Crystal  System  Functional  Result
gaseous Hf(OEt)2  name: diethoxohafnium  ωB97M-V without VV10//ωB97X-D3(BJ)  dipole moment 2.21 D
gaseous GaPhCl2  name: dichloro(phenyl)gallium  ωB97M-V without VV10//ωB97X-D3(BJ)  dipole moment 3.44 D
gaseous ScCl3(py)  py: pyridine  PBE0-D3(BJ)  dipole moment 8.59 D; HOMO eigenvalue -8.37 eV; computed HOMO/LUMO gap, ΔEH-L 5.71 eV; zero-point vibrational correction 249.3 kJ mol⁻¹; standard molar entropy S°_m(298 K) 470 J/(mol K); harmonic ν̃ of the most intense IR band 450 cm^-1
gaseous MoH(NH2NH)Cp2  -  ωB97X-D3(BJ)  dipole moment 2.96 D
gaseous GeF4(AsH3)  -  PBE0-D3(BJ)  dipole moment 1.47 D; HOMO eigenvalue -8.26 eV; computed HOMO/LUMO gap, ΔEH-L 6.41 eV; zero-point vibrational correction 85.7 kJ mol⁻¹; standard molar entropy S°_m(298 K) 423 J/(mol K); harmonic ν̃ of the most intense IR band 790 cm^-1
gaseous NiCl(NH2)  name: amidochloronickel  ωB97M-V without VV10//ωB97X-D3(BJ)  dipole moment 3.69 D
gaseous WCl5(NH2)  name: amidopentachlorotungsten  ωB97M-V without VV10//ωB97X-D3(BJ)  dipole moment 3.53 D
gaseous NbCl5(thf)  thf: tetrahydrofuran  PBE0-D3(BJ)  dipole moment 5.81 D; HOMO eigenvalue -8.31 eV; computed HOMO/LUMO gap, ΔEH-L 4.56 eV; zero-point vibrational correction 332.0 kJ mol⁻¹; standard molar entropy S°_m(298 K) 517 J/(mol K); harmonic ν̃ of the most intense IR band 383 cm^-1
gaseous Ir(C2H4)2Cp  -  ωB97X-D3(BJ)  dipole moment 1.51 D
gaseous Sn(SiH3)3  name: tris(silyl)tin  ωB97M-V without VV10//ωB97X-D3(BJ)  dipole moment 0.14 D
gaseous Al(C9H18NO)(C7H13N)H2 (C9H18NO has SMILES CC1(C)CCCC(C)(C)N1[O-], C7H13N has SMILES C1CN2CCC1CC2)  from the crystal with space group P21/m, 2 formula units per primitive cell  rev-vdW-DF2  dipole moment 5.18 D; ⟨Al–O⟩ 1.781 angstrom; ⟨Al–N⟩ 2.040 angstrom
gaseous TiCl3(OAc)  -  PBE0-D3(BJ)  dipole moment 4.25 D; HOMO eigenvalue -8.98 eV; computed HOMO/LUMO gap, ΔEH-L 5.54 eV; zero-point vibrational correction 146.8 kJ mol⁻¹; standard molar entropy S°_m(298 K) 443 J/(mol K); harmonic ν̃ of the most intense IR band 1510 cm^-1